Computed values

## 4H-SnS₂ (P6₃mc, hexagonal), 2D sheet, 4 ML
PBE+D3 results
electron affinity (EA): 5.28 eV
expt.: SnS2 (P-3m1): electron affinity 4.2 eV

## InGa₂AlSb₄(112̄0) slab (R3m, rhombohedral), thickness t = 11.0 Å
HSE06 results
electron affinity (EA): 3.88 eV

## rhombohedral Al₄C₃
PBEsol results
lattice parameter a: 3.339 Å
lattice parameter c: 24.99 Å
density ρ: 2.973 g/cm³
average distance from each atom to its closest neighbor: 1.966 Å
separation of the closest pair of atoms: 1.920 Å
expt.: a = 3.329, c = 24.933 Å (D7_1), density 2.95 g/cm³ (hexagonal, 298 K)

## NiGa₂S₄ (C2/m, monoclinic), neutral Ga interstitial, 28-atom supercell
LDA results
remark: doubtful: the moment doesn't fit the electron count, so bands are partly filled on this k-mesh
net magnetic moment of the simulation cell (spin only): 1.565 μ_B
maximum atom-resolved spin moment: 0.739 μ_B

## CoCu (P2/m, monoclinic)
PBEsol results
theoretical E_g: 0.00 eV

## Fe (Fm3̄m, cubic)
LDA results
net spin moment: 0.00 μ_B/atom
expt.: Fe (Im-3m): saturation moment per atom 2.22 μB (from saturation magnetisation)

## AlTaO4 (C2/m), neutral Al vacancy, 36-atom cell, from the pure elements
LDA results
remark: doubtful: it includes the strain energy of another functional's geometry
formation energy: 14.03 eV

## Hf₃Nb₂C₅ (C2/m, monoclinic), N atom occupying a C lattice site (site 3 of 3), 1 out of 15
r2SCAN results
density of states within about 0.4 eV of the Fermi energy: 0.265 states/eV per atom